Computed values

## bare W(110), surface W atom (bonded to H and 10 W, and to S of the adsorbate; 0.1 Å above the adsorbate-free surface's top heavy atom) beside reacted HexSH (split into C6H13S (on W) and H (on W)), coverage 0.88 per nm²
r2SCAN ΔSCF on r2SCAN+rVV10 geometries results
remark: its lab check passed, but had no case like this; other products may be lower
binding energy of the W 4f7/2 photoemission line (zero at the Fermi level, calibrated using one measured line): 31.32 eV
ΔE_B(W 4f7/2) relative to the substrate line: -0.08 eV
W 4f7/2 BE shift from the substrate line (initial-state part only): 0.08 eV
final-state relaxation term in BE(W 4f7/2) − BE(substrate W 4f7/2): -0.16 eV